Calculated properties

Rh(hfac)(CO)2/O2 thermal ALD process for Rh on Rh(100), doses: 10 Pa for 2 s then 100 Pa for 10 s, with 5 s purges, hfac: hexafluoroacetylacetonate; a mean-field microkinetic model on r2SCAN+rVV10//rev-vdW-DF2 (worse than guessing on published processes) (remark: this model missed its lab check; depends on steps whose barriers are unknown; the model has no sink for the precursor's carbon, so any that stays limits growth; saturation is unsure, as dense layers rebuild the surface; no growth of Rh, with solid RhO2 favoured; that may be false, as this functional puts deposition too far uphill); net Rh gain per ALD cycle at a substrate temperature of 100 °C: 0.00 atoms/nm²